With optB88-vdW//r2SCAN+rVV10, we obtain for the reaction WF6 → WF5* + F* at a full inhibitor layer of butanethiol (bound by BuSH → C4H9S* + ½ H2; 6.1 per nm²), less one molecule per cell, on bare W(110) (1.48 nm² cell) (remark: not checked against measurements; the inhibitors move aside, over an unknown barrier; the reference layer relaxed to a lower form) a reaction energy before product desorption, relative to the separated reactants of -2.24 eV. With r2SCAN+rVV10, we obtain for the reaction Cl* + Hf(NMe2)4 → NMe2* + HfCl(NMe2)3 (Hf(NMe2)4 = tetrakis(dimethylamido)hafnium) on (0001) face of beta-Si3N4 with a mixed termination of 6.0 Cl and 6.0 NH per square nanometre (lateral cell area: 1.50 nm²) (remark: not checked against measurements) a reaction energy before product desorption, relative to the separated reactants of -1.44 eV, a reaction energy between isolated reactants and isolated products of -0.88 eV and a desorption energy of the gaseous by-product of 0.56 eV. With r2SCAN+rVV10, we obtain for the reaction MoCl5 → MoCl4* + Cl* at a full inhibitor layer of benzoic acid (bound by PhCOOH + OH* → C7H5O2* + H2O; 4.5 per nm²), less one molecule per cell, on amorphous Al2O3 film surface with an areal OH density of 7.2/nm² (lateral cell area: 1.11 nm²) (remark: not checked against measurements; a product has no bond to the surface, and might desorb; a surface atom is drawn up, over an unknown barrier; one patch of a glass that a learned potential made; the slab has a lower form) a reaction energy before product desorption, relative to the separated reactants of -1.09 eV. Calculations on the reaction MoOCl4 → MoOCl3* + Cl* on bare Ru(10-10) (0.92 nm² cell) with RPBE//r2SCAN+rVV10 (remark: not checked against measurements; its electronic state is in doubt; other bonds change too; r2SCAN+rVV10's magnetism here may be an artefact) yield a reaction energy to the adsorbed products relative to the separated reactants (annealed surface) of -4.23 eV.